DFT results

SrCl2(110)/Sc2Se3(001) interface
functional: r²SCAN+rVV10 with HSE06 band edges
valence band offset (SrCl2 relative to Sc2Se3): -2.57 eV
conduction band offset (SrCl2 relative to Sc2Se3): 2.83 eV

Fm-3m Ar(110) on C2/c Bi2Se3O10(100), fit 3
functional: r²SCAN+rVV10 with HSE06 band edges
valence band offset (Ar relative to Bi2Se3O10): -2.06 eV
conduction band offset (Ar relative to Bi2Se3O10): 3.66 eV

CdF2(110)/CdP2(100) interface
functional: r²SCAN+rVV10 with HSE06 band edges
valence band offset (CdF2 relative to CdP2): -4.09 eV
conduction band offset (CdF2 relative to CdP2): -0.980 eV

Fm-3m Rh(111) on P63mc BeO(0001)A
functional: r²SCAN+rVV10 with HSE06 band edges
remark: this method failed a lab check: a barrier's change between two metals on one substrate
n-type barrier height: 5.56 eV
p-type barrier height: 4.03 eV

NaCuSi3S7 (10-11) (P31, trigonal)
functional: r²SCAN
surface energy σ: 0.40 J m-2

Ge–Si1−xGex (x = 0.125) heterointerface (substrate: Si0.875Ge0.125(001))
functional: HSE06 + spin-orbit coupling
conduction band offset (Si0.875Ge0.125 relative to Ge): -0.370 eV
valence band offset (Ge relative to Si0.875Ge0.125): 0.921 eV
calculated E_g(Ge): 0.520 eV
calculated E_g(Si0.875Ge0.125): 1.07 eV

AgCl(100)/BeTe(100) interface, coincidence cell 2
functional: r²SCAN+rVV10 with HSE06 band edges
valence band offset (AgCl relative to BeTe): -2.42 eV
conduction band offset (AgCl relative to BeTe): -2.45 eV

ZnIn2SnO6 (Ibca)
functional: r²SCAN
formation enthalpy: -1.78 eV atom⁻¹

TeO3 (P42/mnm)
functional: HSE06 with spin-orbit coupling where it matters, at 300 K
m*_DOS,e (HSE06): 0.36 m0

NbGa3(001)/SrS(100)
functional: r²SCAN+rVV10
remark: this method failed a lab check: work of separation
work of interfacial separation: 0.668 J m-2

NaF(100)/MgB4(101)
functional: r²SCAN+rVV10
work of interfacial separation: 0.762 J m-2
minimum interfacial distance: 1.71 angstrom
interface dipole (ID): -2.80 eV

PbS(100)/PdSe2(001) interface
functional: r²SCAN+rVV10 with HSE06 band edges
valence band offset (PbS relative to PdSe2): 0.354 eV

Sr2Cd2SbAsF2 (R3m, rhombohedral)
functional: r²SCAN+rVV10
formation enthalpy: -1.96 eV atom⁻¹

Ir(111)/MgCl2(0001)
functional: r²SCAN+rVV10
remark: this method failed a lab check: work of separation
work of interfacial separation: 0.340 J m-2

Bi2O2Se(101)/Ag2ZnSiS4(010)
functional: r²SCAN+rVV10
work of interfacial separation: 0.531 J m-2
minimum interfacial distance: 1.94 angstrom
interface dipole (ID): -1.54 eV

Mo(110)/TiN(100)
functional: r²SCAN+rVV10
work of interfacial separation: 2.62 J m-2
minimum interfacial distance: 2.17 angstrom
work function difference (Mo minus TiN): 1.93 eV

β-Al0.5Ga1.5O3/β-Al1.5Ga0.5O3 on β-AlGaO3(010)
functional: a dielectric-dependent hybrid + spin-orbit coupling
conduction band offset (β-Al1.5Ga0.5O3 relative to β-Al0.5Ga1.5O3): 1.04 eV
calculated E_g(β-Al0.5Ga1.5O3): 5.67 eV
calculated E_g(β-Al1.5Ga0.5O3): 6.93 eV

2D heterostructure BiTeCl/GeS
functional: HSE06 with r²SCAN's spin-orbit shift
remark: unreliable, as it has next to no gap
calculated E_g(GeS): 2.38 eV
calculated E_g(BiTeCl): 1.54 eV

T2-Ta5SiB2 (211)
functional: r²SCAN
surface energy σ: 3.22 J m-2

RbF(100)/SrN6(011)
functional: r²SCAN+rVV10
work of interfacial separation: 0.248 J m-2
minimum interfacial distance: 2.35 angstrom
interface dipole (ID): -1.08 eV

MgAl2O4(111)/SrCO3(001) interface
functional: r²SCAN+rVV10 with HSE06 band edges
valence band offset (MgAl2O4 relative to SrCO3): 0.842 eV
conduction band offset (MgAl2O4 relative to SrCO3): 1.71 eV

Fm-3m NaCl(110) on R-3m RbLaO2(10-14)
functional: r²SCAN+rVV10
work of interfacial separation: 0.405 J m-2
minimum interfacial distance: 2.39 angstrom
interface dipole (ID): 1.27 eV

SrNiO3 (Pnma)
functional: r²SCAN
G-modulus: 51 GPa
Young's modulus of elasticity: 130 GPa

SrCl2(111)/RuGa2(010)
functional: r²SCAN+rVV10
work of interfacial separation: 0.653 J m-2
minimum interfacial distance: 2.53 angstrom
interface dipole (ID): -0.793 eV